Computed values

* low quartz (silica), fluorine dopant on an oxygen site complexed with an interstitial hydrogen atom, charge +1, spin 1/2, about C1 symmetry, nucleus: O with 2 Si at 1.61 to 1.62 Å, 2.48 Å from the atom with the most spin: HSE06 (remark: this charge is never the stable one) ¹⁷O isotropic hyperfine coupling constant -13.6 MHz, axial component of the ¹⁷O hyperfine tensor, (A∥ − A_iso)/2 -2.72 MHz, ¹⁷O CQ -5.35 MHz, EFG asymmetry parameter η 0.27, N↑ − N↓ in the atom's Voronoi cell 0.014 electrons, s contribution to the site's PAW-sphere spin magnetisation 0.002 electrons